Computed values

Compound, Space group, Theory, Result, observed
rock-salt BaS, Fm-3m, r2SCAN meta-GGA, density 4.24 g/cm3; formation energy with respect to competing phases -330 meV/atom; cohesion energy 4.92 eV per atom, "density = 4.25 g/cm³ (given as specific gravity), cohesive energy = 214.6 kcal/mol, or 4.653 eV per atom (rock salt)"
iron aluminum silicide (FeAl2Si2), C2/m, r2SCAN meta-GGA, density 3.96 g/cm3; formation energy with respect to competing phases 128 meV/atom; cohesion energy 4.30 eV per atom; N(EF) 0.27 per eV per atom, -
chromium boride (CrB2), P6_3/mmc, r2SCAN meta-GGA, density 5.26 g/cm3; formation energy with respect to competing phases 11 meV/atom; cohesion energy 5.63 eV per atom; N(EF) 0.31 per eV per atom, CrB2 (P6/mmm): density = 5.2 g/cm³
AlCu5La12Si3Se9S19, P1, rev-vdW-DF2, density 5.05 g/cm3; formation energy with respect to competing phases 17 meV/atom, -
HfC2O6, P-3, r2SCAN+rVV10, density 4.74 g/cm3; formation energy with respect to competing phases 29 meV/atom; cohesion energy 6.54 eV per atom, -
copper nickel platinum oxide (CuNi2PtO5), C2/m, r2SCAN+U, density 8.00 g/cm3; formation energy with respect to competing phases 33 meV/atom; N(EF) 0.20 per eV per atom, -
CrC3O6, R-3, r2SCAN+U+rVV10, density 2.04 g/cm3; formation energy with respect to competing phases 99 meV/atom, -
AlIrO3, P21/c, r2SCAN meta-GGA, density 9.03 g/cm3; formation energy with respect to competing phases 99 meV/atom; cohesion energy 5.83 eV per atom; N(EF) 0.33 per eV per atom, -
radium rhodium copper hydride (RaRhCuH6), Cmcm, r2SCAN meta-GGA, density 6.22 g/cm3; formation energy with respect to competing phases 19 meV/atom; cohesion energy 3.09 eV per atom, -
intermetallic ScTa3Fe7Ni, P3m1, r2SCAN meta-GGA, density 10.52 g/cm3; formation energy with respect to competing phases 49 meV/atom; cohesion energy 5.53 eV per atom; N(EF) 0.94 per eV per atom, -
As2Te2Se, R-3m, r2SCAN+rVV10, density 6.03 g/cm3; formation energy with respect to competing phases 2 meV/atom; cohesion energy 2.82 eV per atom, -
rhodium tantalum molybdenum oxide (RhTaMoO7), C2, r2SCAN+rVV10, density 7.25 g/cm3; formation energy with respect to competing phases 23 meV/atom; cohesion energy 6.17 eV per atom, -
radium iron oxide (Ra3Fe4O9), Im-3, r2SCAN+U, density 5.78 g/cm3; formation energy with respect to competing phases 56 meV/atom, -
ruthenium selenide (RuSe2), P2_1/m, r2SCAN+rVV10, density 7.11 g/cm3; cohesion energy 4.44 eV per atom, "RuSe2 (Pa-3): cohesive energy = 4.59 eV per atom (heats of formation); RuSe2 (pyrite, Pa-3): density = 8.25 g/cm³"
FeScGeSe5, Cmc21, r2SCAN+rVV10, density 4.72 g/cm3; formation energy with respect to competing phases 59 meV/atom; cohesion energy 4.13 eV per atom, -
Bi-II, -, r2SCAN+rVV10, density 10.45 g/cm3; formation energy with respect to competing phases 67 meV/atom; cohesion energy 2.46 eV per atom; N(EF) 0.51 per eV per atom, "Bi (R-3m): density = 9747 kg/m³ (293 K), cohesive energy = 207.1 kJ/mol (sublimation enthalpy at 298 K)"
Li4Mn3Sn2O9, P63cm, r2SCAN+U, density 4.82 g/cm3; formation energy with respect to competing phases 40 meV/atom, -
CrSbO3, R-3, r2SCAN+U+rVV10, density 5.08 g/cm3, -
calcium copper antimonide (CaCuSb), P6_3/mmc, r2SCAN meta-GGA, density 5.34 g/cm3; formation energy with respect to competing phases -59 meV/atom; cohesion energy 3.63 eV per atom; N(EF) 0.02 per eV per atom, -
tantalum niobium telluride (TaNb2Te5), C2/m, rev-vdW-DF2, density 7.94 g/cm3; N(EF) 0.46 per eV per atom, -
intermetallic Fe4Rh3Ir9, P4/mmm, r2SCAN meta-GGA, density 17.14 g/cm3; formation energy with respect to competing phases 27 meV/atom; cohesion energy 6.29 eV per atom; N(EF) 0.81 per eV per atom, -
scandium tin boride (Sc3Sn4B), P-31m, r2SCAN meta-GGA, density 5.63 g/cm3; formation energy with respect to competing phases 276 meV/atom; cohesion energy 4.25 eV per atom; N(EF) 0.59 per eV per atom, -
Nb8Ru2Ba6LiO30, Amm2, r2SCAN meta-GGA, density 5.89 g/cm3; formation energy with respect to competing phases 35 meV/atom; cohesion energy 6.33 eV per atom; N(EF) 0.06 per eV per atom, -
magnesium zinc beryllium oxide (MgZnBeO3), Cc, r2SCAN meta-GGA, density 4.14 g/cm3; formation energy with respect to competing phases 61 meV/atom; cohesion energy 5.05 eV per atom, -
nickel tin oxide (Ni2SnO4), Fd-3m, r2SCAN meta-GGA, density 6.43 g/cm3; formation energy with respect to competing phases 71 meV/atom; cohesion energy 4.82 eV per atom, -
InAl3N4, Pna21, r2SCAN meta-GGA, density 4.55 g/cm3; formation energy with respect to competing phases 19 meV/atom; cohesion energy 5.27 eV per atom, -
intermetallic TbSn3Bi5, P4/mmm, r2SCAN+rVV10, density 9.25 g/cm3; formation energy with respect to competing phases 166 meV/atom; N(EF) 0.57 per eV per atom, -
strontium calcium bismuth nitride (SrCa2BiN3), C2/m, r2SCAN meta-GGA, density 4.55 g/cm3; formation energy with respect to competing phases 57 meV/atom; cohesion energy 4.04 eV per atom; N(EF) 0.25 per eV per atom, -
intermetallic TiFeRh2, Fm-3m, r2SCAN meta-GGA, density 9.22 g/cm3; formation energy with respect to competing phases 85 meV/atom; cohesion energy 5.59 eV per atom; N(EF) 1.05 per eV per atom, -
copper aluminum tin fluoride (CuAlSnF7), P1, r2SCAN+rVV10, density 4.27 g/cm3; formation energy with respect to competing phases 108 meV/atom; cohesion energy 4.56 eV per atom, -
lutetium zirconium iron carbide (Lu7ZrFe8C8), P-4m2, r2SCAN meta-GGA, density 8.78 g/cm3; cohesion energy 5.92 eV per atom; N(EF) 0.203 per eV per atom, -
molybdenum cobalt beryllium carbide (Mo3Co2BeC), Fd-3m, r2SCAN meta-GGA, density 8.68 g/cm3; formation energy with respect to competing phases 26 meV/atom; cohesion energy 5.50 eV per atom; N(EF) 0.66 per eV per atom, -